Calculated properties

YbCu<sub>4</sub>Ag (F-43m) by r²SCAN (remark: without LO-TO splitting) → maximum zone-center phonon frequency (no LO-TO splitting) 278 cm-1
Dy2Fe2Si2C (C2/m) by r²SCAN → vibrational free energy at 50 K 50 meV/atom, vibrational free energy at 100 K 48 meV/atom, vibrational free energy at 200 K 35 meV/atom, vibrational free energy at 298 K 13 meV/atom, vibrational free energy at 600 K -94 meV/atom, vibrational free energy at 1000 K -292 meV/atom
Al4SbAs3 (P-43m), holes by HSE06 with spin–orbit coupling → thermopower at 600 K for a doping level of 1e+18 cm⁻³ 574 μV K⁻¹, thermopower at 600 K for a doping level of 1e+19 cm⁻³ 378 μV K⁻¹, thermopower at 600 K for a doping level of 1e+20 cm⁻³ 197 μV K⁻¹, thermopower at 600 K for a doping level of 1e+21 cm⁻³ 81 μV K⁻¹
Ti2VO6 (Pnnm), at 300 K by r²SCAN+U → lattice thermal conductivity κ<sub>L</sub> in the a direction 4.5 W/m-K, b-axis lattice thermal conductivity 6.2 W/m-K, lattice thermal conductivity along [001] 4.9 W/m-K
Hg<sub>2</sub>CdS<sub>3</sub> (Cmc2<sub>1</sub>) by r²SCAN+rVV10 → formation energy per atom -0.39 eV per atom
AgCuGa2O4 (P-6m2) by r²SCAN → average Ag vibrational frequency ω<sub>av</sub> 127 cm-1, average Cu vibrational frequency ω<sub>av</sub> 165 cm-1, average Ga vibrational frequency ω<sub>av</sub> 237 cm-1, average O vibrational frequency ω<sub>av</sub> 484 cm-1
Ca<sub>2</sub>YW<sub>2</sub>O<sub>8</sub>(AsO<sub>4</sub>) (I4<sub>1</sub>/a) by r²SCAN → thermal expansion coefficient along the a axis at 300 K 8.3 ppm/K, axial thermal expansivity (1/b)(db/dT) at 300 K 8.3 ppm/K, linear thermal expansion coefficient along the c axis at 300 K 16.4 ppm/K
Ca3AlP3 (Cmce) by r²SCAN → average Ca vibrational frequency ω<sub>av</sub> 165 cm-1, average Al vibrational frequency ω<sub>av</sub> 318 cm-1, average P vibrational frequency ω<sub>av</sub> 234 cm-1
Ni<sub>2</sub>PdF<sub>6</sub> (P4<sub>2</sub>/mnm) by r²SCAN+U → average Ni vibrational frequency ω<sub>av</sub> 232 cm-1, average Pd vibrational frequency ω<sub>av</sub> 171 cm-1, average F vibrational frequency ω<sub>av</sub> 304 cm-1
monocalcium gallate (Ama2), conduction-band electrons by r²SCAN with spin–orbit coupling → maximum power factor divided by relaxation time at 300 K 2.5 ×10¹⁰ W/(m K² s), maximum power factor divided by relaxation time at 600 K 7.1 ×10¹⁰ W/(m K² s), maximum power factor divided by relaxation time at 900 K 13 ×10¹⁰ W/(m K² s)
SrLaAgTe<sub>2</sub>Se (Cmcm), at 300 K by r²SCAN+rVV10 → lattice thermal conductivity κ<sub>L</sub> in the a direction 1.8 W/m-K, b-axis lattice thermal conductivity 1.1 W/m-K, lattice thermal conductivity along [001] 1.2 W/m-K
magnesium telluride (R3m) by r²SCAN and r²SCAN+rVV10 (remark: signs depend on the cell's orientation) → linear electro-optic coefficient r<sub>33</sub> -0.93 pm/V, linear electro-optic coefficient r<sub>51</sub> 0.63 pm/V, linear electro-optic coefficient r<sub>13</sub> 0.61 pm/V, linear electro-optic coefficient r<sub>22</sub> -0.36 pm/V